ethylenediamine-mediated aqueous Si–N bond hydrolysis in the Si(NH2)3-NHSiH3 cluster model of SiN_x, 3 extra explicit H2O, [etchant] = 1 M, associative pathway by ωB97M-V/C-PCM//B3LYP-D4 (remark: this method missed its lab check) => Gibbs energy of the reactant complex relative to the separated reactants (25 °C) 25.0 kJ/mol, Gibbs energy of the first transition state relative to the separated reactants (Si-O forms, 25 °C) 71.9 kJ/mol, Gibbs energy of the first intermediate relative to the separated reactants (adduct, 25 °C) 68.9 kJ/mol, Gibbs energy of the second transition state relative to the separated reactants (H transfer, 25 °C) 74.0 kJ/mol, Gibbs energy of the second intermediate relative to the separated reactants (adduct, 25 °C) 62.4 kJ/mol, Gibbs energy of the third transition state relative to the separated reactants (H transfer, 25 °C) 69.2 kJ/mol
gaseous As(SiH3)3, name: tris(silyl)arsine by CCSD(T)//ωB97X-D3(BJ) (remark: not checked against measurements) => vertical ionization energy 9.35 eV, adiabatic ionization energy 8.12 eV, adiabatic electron affinity 0.03 eV, anion vertical detachment energy 1.47 eV
a-InGaZnO4 obtained at a quenching rate of 3 K ps⁻¹, O atom (bonded to 2 Ga and 2 Zn at 1.86 to 2.10 Å), defect-free, melt-quenched sample 5 by HSE06 on r2SCAN geometries (remark: such values missed their lab check; a learned potential made the glass) => quadrupole coupling C_Q of ¹⁷O 3.58 MHz
amorphous mixed oxide of indium, gallium and zinc in the atomic proportions 2:1:1, O atom (bonded to 3 In and 1 Zn; 3.09 Å from the defect) at interstitial H (charge +1; as a hydroxyl; nearest metals Ga at 2.3 Å, Zn at 2.5 Å, In at 2.7 Å, Ga at 2.7 Å and Zn at 2.8 Å) by HSE06 on r2SCAN geometries (remark: such values missed their lab check; a learned potential made the glass) => quadrupole coupling C_Q of ¹⁷O 3.10 MHz
diamond cubic Si, pair made of substitutional aluminum and substitutional aluminum, most stable geometry for each charge state by DD-r2SCAN => transition level above valence band (0/-1) 0.40 eV, pressure coefficient of the transition level's height above the valence band (0/-1) -5 meV/GPa, pressure coefficient of the transition level's depth below the conduction band (0/-1) -12 meV/GPa
otherwise H-covered 4H-SiC(000-1), reaction SiH3* → SiH2* + H* (decomposition of an adsorbed fragment; the group's H moves to a surface C atom that is two bonds from its site) at two neighbouring top atoms (C-SiH3 and bare C), 0.98 nm² cell by ωB97M-V//r2SCAN+rVV10 with a CCSD(T) cluster correction (remark: not checked against measurements) => reaction energy -0.53 eV
Pt (Fm-3m), free-standing 0.74 nm diameter [110] nanowire, 8 atoms per repeat by r2SCAN on rescaled PBEsol geometries (remark: not checked against measurements) => excess energy over the bulk crystal (0 K) 1.070 eV/atom, excess energy per nominal surface area (0 K) 2.09 J/m²
clean Ge(001)-2×1, strained by −3.0% in its plane, neutral C atom on Ge's site, 1.20 nm² cell by r2SCAN+rVV10 => mean length of the C atom's bonds to the host (in the ninth atomic layer) 2.07 Å